Simulation summary

With r²SCAN ΔSCF on HSE06 geometries, we obtain for an Al atom (bonded to 4 O at 1.73 to 1.86 Å; 4.3 Å from the defect's centre; 3.2 Å into the amorphous Al2O3 from the interface) at a Si dangling bond (backed by two Si and one O) (charge -1; 0.6 Å into the Si from the interface) in a stack of Al2O3-covered Si(001) (remark: atoms' shifts narrowly missed their lab check; one small model of the interface; the frozen core made Al's shifts 12% off in test molecules) an Al 2p chemical shift from the average binding energy in the bulk-like region of the amorphous Al2O3 in the absence of the defect of -0.90 eV.